First-principles data

| Crystal | Symmetry | Case | Theory | Remark | Result |
|---|---|---|---|---|---|
| SrCaTa2O6 | Imm2 | - | HSEsol | - | theoretical electronic band gap 0.00 eV |
| ordered GaTe0.5Se0.25S0.25 | - | 2D sheet, -1% uniaxial strain along a shortest lattice vector | LDA | - | VBM depth below vacuum 5.50 eV |
| orthorhombic CeGe2LuMg | Cmmm | - | r²SCAN | - | magnetic moment per atom 0.16 μB per atom |
| orthorhombic ordered PdGe0.5Si0.5 | Pmn21 | -0.75% biaxial strain in the (001) plane | GGA-PBE | - | average volume per atom 15.9 Å³ per atom |
| rhombohedral As2PbSi | R3m | - | PET-MAD-S 1.6+D3(BJ) (machine-learned potential) | - | ΔHf 0.03 eV/atom |
| trigonal Br3Cs2Na | P-3m1 | - | GGA-PBEsol | - | density 3.761 g/cc; mean nearest-neighbour (NN) spacing 3.331 Å; length of lattice vector a 4.733 Å; c lattice constant 12.03 Å; mean radius of the first coordination shell around the bromine site 3.331 Å |
| matlockite ClFPb | - | - | AM05 | doubtful | hole effective mass (harmonic mean over directions) 1.565 m_0 |
| Ge3Si3N8 | C2 | +1.2% biaxial strain in the (010) plane | PET-OMat-S (machine-learned potential) | - | E_strain 3.126 meV atom⁻¹; average in-plane stress (tensile positive) 3.873 GPa |